- GaRhY [Pnma]: r²SCAN+SOC (remark: doubtful: it includes the strain energy of another functional's geometry) ΔEf -1.0 eV/atom
- ZrLi2O3 [Cmmm]: vdW-DF-cx (remark: doubtful: it includes the strain energy of another functional's geometry) ΔEf -2.9 eV/atom; vs measured: ZrLi2O3 (C2/c): formation enthalpy = -1760.2 kJ/mol (298.15 K)
- MoWTi2C4 [R3m]: hybrid DFT (HSE06) (remark: doubtful: it includes the strain energy of another functional's geometry) ΔEf -0.5 eV/atom
- Bi3AsS6 [Cmc21]: rSCAN (remark: doubtful: it includes the strain energy of another functional's geometry) ΔEf -0.3 eV/atom
- In3GaTe2Se2, sheet: vdW-DF-cx (remark: doubtful: it includes the strain energy of another functional's geometry) ΔEf -0.3 eV/atom
- Ni3PdAu3In2 [Cm]: DFT-PBEsol ΔEf -0.1 eV/atom
- Ag2RhSr4 [C2/m]: hybrid DFT (HSE06) (remark: doubtful: it includes the strain energy of another functional's geometry) ΔEf -0.2 eV/atom
- Hg3CdTe4 [I-42m]: DFT (r2SCAN) ΔEf -0.3 eV/atom